crystal; symmetry; theory; harmonic mean of the directional hole effective masses [m_e]
K2LiLuCl6; R-3m, no. 166; DFT (LDA); 1.355